vdW-DF-cx run on ZrPtSSe3 (No. 6), neutral S_Pt, 24-atom host supercell finished: calculated largest energy gap near the Fermi level = 0.326 eV, calculated E_gap (HOMO-LUMO) = 0.326 eV
HSE06 run on Ag2HgGeSe2Te2 (No. 5) finished: calculated band gap = 0.72 eV
PBEsol run on Co2Pd2Ni5 (No. 12) finished: net spin moment = 0.84 μ_B/atom
PET-OMat-S (machine-learned potential) run on NiCu (No. 12), (001) surface plane, film thickness 7.7 Å finished: surface energy per unit area = 2.17 J m-2
HSE06 run on SrMg4Zn (No. 51), neutral Zn_Mg (next to 2 Zn), 24-atom supercell, elemental reference states (remark: doubtful: it includes the strain energy of another functional's geometry) finished: E_form = -0.01 eV
r2SCAN+D3(BJ) run on ZnBi2O6 (No. 162), (11-20) surface plane, film thickness 10.9 Å finished: calculated band gap = 0.92 eV [experiment: bulk ZnBi2O6 (P42/mnm): optical gap 1.7 eV (diffuse reflectance)]
HSE06 run on Ga4Al3Sb7 (P1) finished: calculated largest energy gap near the Fermi level = 1.348 eV, calculated E_gap (HOMO-LUMO) = 1.348 eV
SevenNet-l3i5 (machine-learned potential) run on Sr2IrPtSn4 (No. 38) finished: GH = 15.39 GPa, E_Hill = 42.10 GPa, Hill-averaged Poisson ratio = 0.367, polycrystalline P-wave velocity = 2.939 km s⁻¹, transverse sound velocity vt of the polycrystalline aggregate = 1.346 km s⁻¹, elastic Debye temperature θD = 153.7 K